Simulation summary

| compound | case | theory | remark | quadrupole coupling C_Q of ¹⁷O [MHz] | field-gradient asymmetry η |
|---|---|---|---|---|---|
| amorphous InGaZnO4 cooled from the melt at 3 K/ps | O atom (bonded to 1 In, 1 Ga and 2 Zn; 3.84 Å from the defect) at an O vacancy holding two H (charge 0; as two H on metals; the missing O was bonded to 3 Ga; nearest metals Ga at 1.6 Å, Ga at 2.1 Å, Ga at 2.8 Å, Ga at 2.9 Å and Zn at 3.3 Å) | r2SCAN | such values missed their lab check; a learned potential made the glass; includes a lasting rearrangement of the glass | -2.97 | 0.62 |